monoclinic InB₃O₆ (C2) by DFT (PBE) (remark: without LO-TO splitting) => highest zone-center phonon 1483 cm⁻¹